Simulation summary

When tetragonal AlGa₂ (P4/mmm) is calculated with PBEsol+SOC, the DOS within ~0.2 eV of E_F is 0.421 states/eV per atom and the mean magnitude of the group velocity on the Fermi surface is 10.93 10⁵ m/s.

When cadmium-site iridium (IrCd) in wurtzite CdTe (substituted fraction x = 1/18) is calculated with HLE16, the total magnetic moment per cell is 3.007 μ_B and the largest local spin magnetic moment μ_spin is 1.626 μ_B.

When a (1 0 0)-oriented surface of tetragonal AuPt₂ (I4/mmm) (slab thickness = 4.2 Å) is calculated with r2SCAN meta-GGA, the DOS within ~0.2 eV of E_F is 1.498 states/eV per atom.

We ran SOGGA on a neutral In interstitial in HfZr6In (P-6m2) (24-atom cell, from the pure elements) (remark: doubtful: it includes the strain energy of another functional's geometry) and found that its defect formation enthalpy ΔH_f is 1.6 eV.

We ran DFT-LDA on indium-site cadmium (CdIn) in hexagonal InTi₄N₂S (P6̄m2) (substituted fraction x = 1/4) and found that its DOS within ~0.4 eV of E_F is 0.483 states/eV per atom.

When Ca3IrAl3Si2 (P-62m) is calculated with rVV10 (remark: doubtful), the DOS within ~0.2 eV of E_F is 0.685 states/eV per atom.

We ran HSE06 hybrid DFT on a (110) film of CdSiSb2 (about 9 Å thick (on the ordered crystal's own axes), with As for the outermost Sb) and found that its calculated E_g^dir is 0.998 eV.

When silicon-site beryllium (BeSi) in monoclinic Sr₂SiO₄ (substituted fraction x = 1/4) is calculated with HSE06 hybrid DFT, the calculated max. energy gap near E_F is 3.497 eV, the calculated energy gap between occupied and unoccupied states is 2.563 eV, the total magnetic moment per cell is 2 μ_B and the largest local spin magnetic moment μ_spin is 0.613 μ_B.

We ran r2SCAN+rVV10 on monoclinic V₅S₈ (C2/m) and found that its calculated energy gap between occupied and unoccupied states is 0.172 eV.

We ran HSE06 hybrid DFT on a (1 1 0)-oriented surface of tetragonal Al₅Sc₄Mg (P4/mmm) (slab thickness = 6.7 Å) and found that its work function Φ is 4.0 eV.

We ran HSE06 hybrid DFT on the (10-10) surface of Fe3Al2Ge (P63/mmc) (4.2 Å film) and found that its calculated VBM–CBM gap is 0.0 eV.

When monoclinic Cu₂Ag₂TeO₆ (C2/m) is calculated with HSEsol (remark: not the ground state), the calculated VBM–CBM gap is 2.0 eV.

When a neutral Li interstitial in Sn3GeO8 (Immm) (24-atom cell, from the pure elements) is calculated with r2SCAN meta-GGA, the defect formation enthalpy ΔH_f is -0.4 eV.

When a (1 1 0)-oriented surface of tetragonal ZnRu₅Ta₄ (P4/mmm) (slab thickness = 6.7 Å) is calculated with HSE06 hybrid DFT, the calculated VBM–CBM gap is 0.0 eV.

We ran r2SCAN meta-GGA on tetragonal Al₂Cu₂Ca (P4/nmm) and found that its DOS within ~0.4 eV of E_F is 0.437 states/eV per atom.

When carbon-site phosphorus (PC) in monoclinic SnC₂O₄ (C2/c) (substituted fraction x = 1/12) is calculated with RS-DDH (remark: doubtful), the calculated max. energy gap near E_F is 2.664 eV.